Simulation summary

aragonite-type praseodymium borate was studied in DFT-r2SCAN, where its least Grüneisen parameter of a zone-centre line above 50 cm⁻¹ equals -0.24, its highest zone-centre line's Grüneisen parameter equals 0.37, its highest zone-centre line's slope with pressure equals 4.45 cm⁻¹ per GPa, its highest vibration at Γ, without the longitudinal shift equals 1393 cm⁻¹, its slope with pressure of the highest Raman-active line equals 4.45 cm⁻¹ per GPa and its bulk modulus under hydrostatic pressure equals 116 GPa.
GeSc2Te4 (C2/m, #12) was studied in DFT-r2SCAN, where its least Grüneisen parameter of a zone-centre line above 50 cm⁻¹ equals 0.10, its highest zone-centre line's Grüneisen parameter equals 0.76, its highest zone-centre line's slope with pressure equals 4.50 cm⁻¹ per GPa, its highest vibration at Γ, without the longitudinal shift equals 242 cm⁻¹, its highest Raman-active line's slope with pressure equals 5.25 cm⁻¹ per GPa and its bulk modulus under hydrostatic pressure equals 41 GPa.